crystal & space group & system & theory & remark & result \\
\hline
trigonal Zr6PdTe2 & No. 157 & Pd_Zr^{0} defect (12-fold site), 27-atom supercell, referenced to the pure elements & OFR2 & doubtful: it includes the strain energy of another functional's geometry & formation energy 0.46 eV \\
monoclinic ordered W0.875Mo0.125N & No. 3 & V_W^{0} defect (site 4 of 4), 32-atom supercell, referenced to the pure elements & r2SCAN meta-GGA & - & formation energy -2.78 eV \\
hexagonal NbAuAl & No. 194 & (11-20) facet, slab thickness = 8.8 Å & DFT (PBEsol) & - & surface energy 1.78 J/m2 \\
monoclinic Pd6NiCu & No. 12 & V_Pd^{0} defect (next to 3 Cu, 1 Ni and 8 Pd), 32-atom supercell, referenced to the pure elements & DFT (PBEsol) & - & formation energy 1.44 eV \\
hexagonal NiWP2 & No. 194 & (10-10) facet, slab thickness = 14.4 Å & r2SCAN meta-GGA & - & mean distance to the nearest neighbour 2.313 Å; distance between the film's outermost nuclei 13.61 Å; shortest distance between two atoms 2.205 Å \\
tetragonal PuPt2Si2 & No. 129 & - & MACE-MPA-0 (machine-learned potential) & not the ground state & formation energy -0.95 eV/atom \\
monoclinic Ga6PAs5 & No. 8 & - & DFT (PBEsol) & - & formation energy -0.33 eV/atom \\
Ba2BiI & R-3m & - & WC & doubtful: it includes the strain energy of another functional's geometry & formation energy -1.40 eV/atom \\
Sb3Se4 & C2/m & - & rev-vdW-DF2 & - & density of states within about 0.2 eV of the Fermi level 0.333 states/eV per atom \\
monoclinic ordered Mg0.2Cd0.8Se0.4Te0.6 & No. 8 & (0 1 0) facet, slab thickness = 8.9 Å & r2SCAN+rVV10 & doubtful: it includes the strain energy of another functional's geometry & surface energy 0.40 J/m2 \\
triclinic Ba3Sr3Ca8 & No. 2 & V_Ca^{0} defect (next to 2 Ba, 6 Ca and 4 Sr), 28-atom supercell, referenced to the pure elements & DFT (PBEsol) & - & formation energy 1.06 eV \\
orthorhombic ordered Ga0.5Al0.5P0.25As0.75 & No. 25 & V_Ga^{0} defect (next to 2 As and 2 P), 32 atoms per supercell & HSE06 hybrid DFT & - & calculated widest gap near the Fermi level 1.144 eV; calculated gap between filled and empty levels 0.000 eV; largest spin moment on one atom 0.238 μB \\